Simulation summary

[r²SCAN] (100) tetragonal Hf₂NiZnN surface (P4/nmm, #129), 10.2 Å thick: work function Φ = 3.8 eV